Computed values

According to BLYP, KIrSe2 (space group No. 166) has a frequency of the lowest Γ-point optical mode (negative values denote imaginary frequencies) of 92.50 cm^-1.
At the DFT (LDA) level, Ta2NbSn2 (space group P4/mbm) (remark: doubtful: it includes the strain energy of another functional's geometry) shows a ΔE_f of 0.2 eV atom⁻¹.
According to hybrid DFT (HSE06), Cs2Rb2BeAsP (space group No. 160) (+2.25% biaxial strain in the (0001) plane) has a calculated E_g of 1.3 eV.
At the hybrid DFT (HSE06) level, Au2In2BiSb (space group No. 115) (+3% biaxial strain in the (001) plane) shows a calculated E_g of 0.0 eV.